Simulation summary

r²SCAN-D4//ωB97X-D3(BJ) predicts that the gas-phase dissociation GeMeI3 → GeI3 + CH3 (remark: not checked against measurements) has a 0 K bond dissociation energy of 2.65 eV.
RPBE//rev-vdW-DF2 predicts that the reaction Rh(acac)(cod)* → Rh(cyclo[CH2CH2CHCHCH2CHCHCH])(acac)* + H* on Rh(211) (acac: acetylacetonate, cod: 1,5-cyclooctadiene) has an E_TS − E_IS, with the adsorbed reactant as initial state of 1.21 eV and a transition-state energy relative to the gas-phase reactant of 1.31 eV.
r²SCAN+rVV10//rev-vdW-DF2 gives the Mo(NH2)F2(ad) → Mo(HF)(NH)F(ad) step on the Mo/N termination of β-Mo2N(001) (remark: this method puts whole depositions too far uphill) a reaction energy for separately adsorbed reactants and products of 1.45 eV.
RPBE + defect scattering theory predicts that a Ge substitutional (Ge(Al)) in Al (Fm-3m) has a residual resistivity per atomic percent in the dilute limit of 0.735 μΩ cm per at.%.
r2SCAN meta-GGA gives an O atom (bonded to 2 In and 1 Ga; 2.79 Å from the defect) at an O vacancy (charge 0; the missing O was bonded to 1 In and 2 Ga; nearest metals Ga at 1.4 Å, Ga at 1.5 Å, In at 2.3 Å, In at 3.3 Å and In at 3.7 Å) in InGaZnO4 (amorphous, quench rate = 270 K/ps) (remark: such values missed their lab check; a learned potential made the glass; includes a lasting rearrangement of the glass) a ¹⁷O C_Q of 3.43 MHz and an electric field gradient asymmetry parameter of 0.67.
HSE06 + Boltzmann transport with a constant relaxation time gives TaNiB2 (Pnma) (geometry optimized at the r²SCAN level, axis convention b < a < c) (remark: the same calculation in r2SCAN missed its lab check on Hall coefficients for a constant mean free path; a component's sign depends on the scattering that is assumed; so anisotropic that a polycrystal's value can lie far from the mean) a normal Hall coefficient at 295 K (low field along a, negative for n-type conduction) of 3.56 ×10⁻¹⁰ m³/C, a weak-field ordinary Hall coefficient at 295 K with the magnetic field along the b axis of 9.00 ×10⁻¹⁰ m³/C, a low-field ordinary Hall coeff. (295 K, B ∥ c, n-type negative) of 0.332 ×10⁻¹⁰ m³/C and an ordinary R_H at 295 K (low-field limit, directional average, negative if electron-like) of 4.30 ×10⁻¹⁰ m³/C.
optB88-vdW//rev-vdW-DF2 predicts that the reaction 2/3 Al(CH3)3(g) + MoO2Cl2(g) → Mo(s) + 2/3 AlCl3(g) + 2 CO(g) + 3 H2(g) (remark: this method missed its lab check, putting depositions too far uphill) has a reaction energy (electronic) of 2.70 eV, a free energy of reaction, ΔG_r, at 200 °C and a partial pressure of 1 bar for each gas of -0.15 eV, a free energy of reaction, ΔG_r, at 300 °C and a partial pressure of 1 bar for each gas of -0.63 eV and a free energy of reaction, ΔG_r, at 400 °C and a partial pressure of 1 bar for each gas of -1.10 eV.
harmonic transition-state theory on optB88-vdW//rev-vdW-DF2 predicts that the reaction SiN* → N* + Si* on Si-terminated C54-TiSi2(111) (remark: the same calculation in rev-vdW-DF2 missed its lab check on barriers; the surface itself rearranges) has a log10 of the reverse reaction rate per site in s⁻¹ at unit coverages and 300 °C of 8.0.
r2SCAN meta-GGA predicts that amorphous SiO2 with one added V atom (in the 0 charge state, mean over the most stable site of each cell) (remark: a learned potential made the glass) has a net atomic charge of V from Bader analysis of 1.39 e and a total magnetic moment of 3 μB.
transition-state theory on r²SCAN+rVV10 gives the reaction SbH3(g) → SbH2* + H* (dissociative adsorption) at two bonded surface atoms (bare Si and bare Si) on otherwise H-passivated Si(110) surface (1.25 nm² slab cell) (remark: this method missed its lab check on barriers) a base-10 logarithm of the rate constant (s⁻¹) at 800 °C, with the adsorbed state as the initial state of 11.7 and a base-10 logarithm of the rate constant (s⁻¹) at 1000 °C, with the adsorbed state as the initial state of 11.8.
r²SCAN+rVV10 predicts that an antipolar Pbca Hf0.5Zr0.5O2 (100) slab in vacuum (6 cation layers) ((hkl) in the 10.0 × 5.2 × 5.1 Å cell setting, Hf/Zr ordered in alternate planes, 2×1 in-plane supercell, no adsorbates) (remark: not checked against measurements) has a magnitude of the in-plane cation off-centering relative to the anions at the slab center of 0.052 Å and a mid-film cation–anion polar displacement (out-of-plane magnitude) of 0.000 Å.
HISS gives W on the Hf site (W(Hf)) in monoclinic HfO2 (P21/c) (M_tot = 0 μ_B at q = +2, M_tot = 1 μ_B at q = +1) (remark: the host also self-traps holes; such values missed their lab check) a spectral width of the emission at T = 0 K (h⁺ capture, initial q = +1) of 0.55 eV.
harmonic transition-state theory on rev-vdW-DF2 gives SiCl2F2* dissociation to SiCl2F* + F* on Si-terminated IrSi(011) (cell axes ordered b < a < c) (remark: this method missed its lab check on barriers; further bonds break past the saddle) a log10(k_f/s⁻¹) at 200 °C of 3.8, a log10(k_f/s⁻¹) at 300 °C of 5.3, a log10(k_f/s⁻¹) at 400 °C of 6.3, a log10 of the reverse reaction rate per site in s⁻¹ at unit coverages and 300 °C of -7.0 and a log10 of the reactive sticking probability at 300 °C of -7.9.
r²SCAN+rVV10 in VASP predicts that (3-dimethylaminopropyl)dimethylindium adsorbed on bare Cu(111) (associative (non-dissociative) adsorption at 1.14 nm⁻²) (remark: this method missed its lab check; partly dissociated, with a bond stretched by over 18%; at best metastable, as a reacted form is lower in r2SCAN+rVV10) has a binding energy to the surface (negative if bound) of -1.41 eV.
r2SCAN meta-GGA predicts that Ru (P63/mmc) ([0001] compression with full transverse and shear relaxation) has a lateral strain ε_lat normal to the plane containing the load axis and [2-1-10] at 0.8% longitudinal compressive strain of 0.2 %, a lateral strain ε_lat normal to the plane containing the load axis and [2-1-10] at 2% longitudinal compressive strain of 0.5 %, a lateral strain ε_lat normal to the plane containing the load axis and [2-1-10] at 4% longitudinal compressive strain of 1.1 %, a lateral strain ε_lat normal to the plane containing the load axis and [2-1-10] at 6% longitudinal compressive strain of 1.8 %, a lateral strain ε_lat normal to the plane containing the load axis and [2-1-10] at 8% longitudinal compressive strain of 2.7 % and a lateral strain ε_lat normal to the plane containing the load axis and [2-1-10] at 10% longitudinal compressive strain of 3.8 %.
r²SCAN + Boltzmann transport with a constant mean free path predicts that SrPt2Cd4 (P42/mnm) (r²SCAN geometry) (remark: this method missed its lab check; a component's sign depends on the scattering that is assumed; the bands' parts of the mean Hall coefficient nearly cancel, so unequal scattering could change even its sign) has a normal Hall coefficient at 295 K (low field along a, negative for n-type conduction) of 0.571 ×10⁻¹⁰ m³/C, a low-field ordinary Hall coeff. (295 K, B ∥ c, n-type negative) of -0.163 ×10⁻¹⁰ m³/C and an ordinary R_H at 295 K (low-field limit, directional average, negative if electron-like) of 0.326 ×10⁻¹⁰ m³/C.
PBE0-D3(BJ) gives the gas-phase reaction ZrCl3(OEt) → ZrHCl3 + MeCHO a magnitude of the imaginary vibrational frequency at the first-order saddle point of 104 cm⁻¹, a C···H separation in the TS structure for the bond undergoing scission of 2.359 Å, a Zr···O separation in the TS structure for the bond undergoing scission of 2.246 Å and a d_TS(Zr-H), forming bond of 1.864 Å.
DFT (PBEsol) gives interfacial Zr in the Mo(110)/Al2O3(0001) coincidence interface (alpha polymorph of Al2O3, Al-terminated) (one solute atom per 0.77 nm², with Al2O3 strained 2.4% and -3.9% to fit a 11:4 surface-cell match at 7.1° rotation) (remark: not checked against measurements; an idealized interface, with no sites tried inside the Al2O3; the cell's two interfaces act on each other across the thin layer) a minimum segregation energy over all sites, relative to a substitutional site in bulk Mo (negative if bound) of -1.86 eV.
PBE0-D3(BJ)//ωB97X-D3(BJ) gives the gas-phase dissociation SnMe3(SiMe3) → SnMe3 + SiMe3 (remark: not checked against measurements) a 0 K bond dissociation energy of 2.86 eV.
LAK ΔSCF on r²SCAN geometries predicts that a metal with a share of the trapped electrons at an O vacancy holding one H (charge -1; with two electrons trapped on metals) in a-InZnO (In:Zn = 1:1) (remark: not checked against measurements; a learned potential made the glass; without the cell's charged background, about 0.2 eV higher per unit of positive charge; most sites may ionize in a larger cell; some sites aren't minima in HSE06; most sites are probably less stable than at charge +1) has an In 3d XPS binding-energy shift from the element's average in the defect-free film (mean over 8 In-occupied sites) of -0.33 eV, a minimum In 3d core-level binding-energy shift over 8 In sites (relative to the In mean in the defect-free film) of -0.65 eV and an E_b(In 3d, highest of 8 In sites) − E_b(In 3d, defect-free film mean) of -0.03 eV.
transition-state theory on optB88-vdW//r²SCAN+rVV10 predicts that (tert-butylimido)tris(dimethylamido)tantalum adsorbed on a full inhibitor layer of (dimethylamino)trimethylsilane (bound by SiMe3(NMe2) → SiC5H14N* + ½ H2; 2.0 per nm²) on clean W(110) (at a gas pressure of 10 Pa, in a 1.48 nm² simulation cell) (remark: not checked against measurements; with estimated vibrations) has a log10 θ_eq of the intact molecule at 250 °C, neglecting reactions of -7.4.
ωB97X-D3(BJ) gives the vapor-phase ligand metathesis of ZrF4 with Si2H6 giving ZrHF3 and SiH3SiH2F a length of the reacting Zr–F bond in the first reactant of 1.90 Å, a BO_Mayer(Zr–F) of the reacting bond in reactant 1 of 0.92, a Zr partial charge in the first reactant (Hirshfeld scheme) of 1.06 e, a length of the silicon–hydrogen bond that reacts in the second reactant of 1.49 Å, a MBO of the reacting Si–H bond in reactant 2 of 0.95 and a reaction-site Si charge in the second reactant from Hirshfeld population analysis of 0.2 e.
r²SCAN-D4//ωB97X-D3(BJ) gives gas-phase NbO2Cl fragmenting into NbO2 and atomic chlorine (remark: not checked against measurements) a 0 K bond dissociation energy of 4.72 eV.
rev-vdW-DF2 gives Ti(N(CH3)2)2Cl2 adsorbed on Al-terminated Al3Ti(110) a ΔZPE of adsorption of 0.09 eV, a net Bader charge of the adsorbate of -1.67 e, a ΔΦ upon adsorption (1 adsorbate per 1.4 nm²) of -0.40 eV and an ω_max of the adsorbate (harmonic) of 3023 cm⁻¹.